{"compound": "Zn4SSeTe2", "space_group": "No. 6", "system": "under 1.5 GPa pressure", "method": "GGA-PBE", "volume [Å³ per atom]": 24.8}
{"compound": "SnGe5Si2", "space_group": "P3m1", "system": "-1.5% uniaxial strain along [0001]", "method": "r2SCAN+D3(BJ)", "volume [Å³ per atom]": 23.0}
{"compound": "InVTe4", "space_group": "P2/m", "system": "+2.25% biaxial strain in the (001) plane", "method": "PBE+D3(BJ)", "volume [Å³ per atom]": 27.9}
{"compound": "AlBNSb", "space_group": "No. 160", "method": "SevenNet-0 (machine-learned potential)", "volume [Å³ per atom]": 14.1}